Within r²SCAN-D4//ωB97X-D3(BJ), the reaction CH2FCH2(g) + e⁻ → C2H4(g) + F⁻(g) (parent molecule: 2-fluoroethyl radical) (remark: not checked against measurements) is found to have a thermodynamic threshold (T = 0 K) of -1.03 eV. Within B2GP-PLYP-D3(BJ)//ωB97X-D3(BJ), the reaction MoCl3Br2(g) + e⁻ → MoCl3Br(g) + Br⁻(g) (remark: not checked against measurements) is found to have a thermodynamic threshold (T = 0 K) of -1.72 eV.